NbMoS3Se in P3m1, at 3 GPa / PBE+D3(BJ) / D(E) averaged from about 0.2 eV below to about 0.2 eV above EF: 0.437 states/eV per atom
InNbS4 in R-3m, #166, at 10 GPa / PBEsol (remark: doubtful) / D(E) averaged from about 0.2 eV below to about 0.2 eV above EF: 0.478 states/eV per atom
LiTi3O6 in P-3m1 / PBE+D3(BJ) / D(E) averaged from about 0.2 eV below to about 0.2 eV above EF: 0.534 states/eV per atom / DOS spin polarization near EF: 80.24 % / largest atomic spin magnetic moment: 0.408 Bohr magnetons
V2HfSi in Fm-3m, #225 / r²SCAN+rVV10 (remark: doubtful) / D(E) averaged from about 0.2 eV below to about 0.2 eV above EF: 0.855 states/eV per atom / mean Fermi speed: 2.005 10⁵ m/s
Fe2Co3Au3 in P-4m2, #115, lattice parameters set to Fe2Co3Cu3 values / PBE (remark: doubtful: the k-mesh, or the interpolation on it, may be too coarse) / D(E) averaged from about 0.2 eV below to about 0.2 eV above EF: 0.752 states/eV per atom / DOS spin polarization near EF: -63.82 %
TaPbCSn in Pmm2, #25, at 10 GPa / r2SCAN / D(E) averaged from about 0.2 eV below to about 0.2 eV above EF: 0.550 states/eV per atom / mean Fermi speed: 4.407 10⁵ m/s
VTiCoSi2 in I-4m2, #119 / PBE / D(E) averaged from about 0.2 eV below to about 0.2 eV above EF: 1.082 states/eV per atom / DOS spin polarization near EF: 32.12 % / largest atomic spin magnetic moment: 1.239 Bohr magnetons
NiCu in C2/m, #12, shear strain of +2.4% between the [001] and [010] directions / PBE / D(E) averaged from about 0.2 eV below to about 0.2 eV above EF: 1.078 states/eV per atom / mean Fermi speed: 2.368 10⁵ m/s / DOS spin polarization near EF: -39.77 % / largest atomic spin magnetic moment: 0.195 Bohr magnetons / strain energy: 1.568 meV/atom / shear stress τ: 1.841 GPa
CoPtCu in I4mm, #107 / PBE / D(E) averaged from about 0.2 eV below to about 0.2 eV above EF: 0.941 states/eV per atom / mean Fermi speed: 3.264 10⁵ m/s / DOS spin polarization near EF: -61.61 % / largest atomic spin magnetic moment: 1.829 Bohr magnetons / intraband plasma frequency ωp (isotropic average): 5.971 eV / Drude ħω_p (ab-plane component): 6.163 eV
tetragonal lanthanum dicarbide in I4/mmm, #139, ε_[001] = -0.8%, uniaxial / WC / D(E) averaged from about 0.2 eV below to about 0.2 eV above EF: 0.321 states/eV per atom / mean Fermi speed: 7.657 10⁵ m/s / strain energy: 1.155 meV/atom / uniaxial stress (tension positive): -3.093 GPa
Sr2TiNbO6 in P4/mmm, -3% biaxial strain in the (001) plane / r2SCAN / D(E) averaged from about 0.2 eV below to about 0.2 eV above EF: 0.193 states/eV per atom
VAl3 (vanadium trialuminide) in I4/mmm, #139, lattice parameters set to NbAl3 values / PBE / D(E) averaged from about 0.2 eV below to about 0.2 eV above EF: 0.224 states/eV per atom / mean Fermi speed: 2.053 10⁵ m/s